PBE0 predicts that MnHgO3 in R-3 has a calculated widest band gap in the vicinity of the Fermi level of 3.366 eV, a calculated energy of the lowest unoccupied state relative to the highest occupied state of 3.366 eV and a largest on-site spin moment of 2.763 μB.
DFT (r2SCAN) predicts that the (1 0 0) facet of BiBa2 in I4/mmm (7.8 Å slab) has a nearest-neighbor distance averaged over all atoms of 3.586 Å, a distance between the top and bottom atomic planes of the slab of 6.802 Å and a minimum distance between any two atoms of 3.398 Å.
sX-LDA predicts that the neutral point defect Va_K in K2TeBr4I2 in I4/m (36-atom simulation cell) (remark: doubtful) has a total spin magnetic moment of the cell of 1 μB.
DFT (r2SCAN) predicts that Cu3SbTeS3 in Cm has a DOS near EF (about ±0.4 eV) of 0.330 states/eV per atom and an E_mix (ref. Cu3SbS4 and Cu3SbTe4, both I-42m) of 30.00 meV/atom.
rVV10 predicts that Br substituting for S (site 6 of 10) in ZrTi2Sn2S10 in P3m1 (1 in 30) (remark: doubtful) has an energy of substitution of -0.04 eV.
DFT (r2SCAN) predicts that the point defect As_S (next to 3 Ba, 1 Ca and 2 Sr) in CaSrBa2S4 in P2/m (1 of 16 replaced) (remark: doubtful) has a largest on-site spin moment of 0.590 μB.
PBEsol+D3(BJ) gives the neutral point defect Va_Mg in Mg4RbSb3 in P4/mmm (vs. pure elements, 32 atoms/cell) a formation energy of 2.18 eV.
HISS predicts that the (1 1 1) facet of In2Ni6C in Fm-3m (17.3 Å slab) (remark: doubtful: it includes the strain energy of another functional's geometry) has a specific surface energy of 1.62 J m⁻².
hybrid DFT (HSE06) gives the (1 1 0) facet of Au5Y4La in P4/mmm (5.0 Å slab) an E_vac − EF of 3.14 eV.
DFT (r2SCAN) predicts that the (1 1 0) facet of Al3Mn4Ta in P4/mmm (4.2 Å slab) has a net magnetic moment μ of 1.54 μB/atom.
DFT-PBEsol gives the (11-20) facet of BiKSeTe in R3m (10.9 Å slab) a VBM depth below vacuum of 4.41 eV.
hybrid DFT (HSE06) predicts that Al6GaZn5Hf4 in Cm (pair in the close arrangement) (remark: doubtful: it includes the strain energy of another functional's geometry) has a pair interaction energy (negative = attractive) of 0.048 eV.
DFT-PBEsol predicts that Ru3MoSi2 in P4/mmm has a volume of 12.9 Å³ per atom.
hybrid DFT (HSE06) gives the (0001) surface of Ta2Mo3 in R-3m (4.6 Å film) a calculated energy gap of 0.00 eV.
hybrid DFT (HSE06) gives the point defect Zn_Cd in HgCdS2 in I-42d (1 of 8 replaced) (remark: doubtful: it includes the strain energy of another functional's geometry) an energy of substitution of -0.29 eV.
r²SCAN+SOC predicts that InAgCa2 in Fm-3m has a DOS near EF (about ±0.4 eV) of 0.588 states/eV per atom.
optB88-vdW gives dicobalt phosphide in P-62m a DOS near EF (about ±0.4 eV) of 1.029 states/eV per atom, a spin polarization ratio near the Fermi energy of -47.38 % and a largest on-site spin moment of 0.722 μB.
r²SCAN+D3(BJ) predicts that CdZnK6H10 in I-42m has an E_f of -0.30 eV/atom.
DFT (r2SCAN) gives Li3CoO in R-3m a volume of 11.8 Å³ per atom.
DFT (LDA) gives Si3GeC2 in Cmc2_1 a volume of 13.0 Å³ per atom.
DFT (LDA) gives the point defect Ge_P in Cd2Si2PAs3 in C2 (1 of 4 replaced) (remark: doubtful: the moment doesn't fit the electron count, so bands are partly filled on this k-mesh) a total spin magnetic moment of the cell of 0.575 μB and a largest on-site spin moment of 0.063 μB.
MS-B86bl predicts that the (1 0 0) facet of AlIn2AsSb2 in I-4m2 (8.8 Å slab) has a calculated energy gap of 0.92 eV.
DFT-PBEsol predicts that the point defect Ni_Fe (next to 2 Fe and 10 Mn) in Fe3Mn13 in Amm2 (1 of 6 replaced) (remark: doubtful: the cells may be in different spin or electronic states, so their differences needn't come from the stated change) has an energy of substitution of -0.01 eV.
DFT (r2SCAN) gives a neutral Pd interstitial in Ba6PdAu2Ag in R3 (30-atom cell, from the pure elements) a formation energy of -0.84 eV.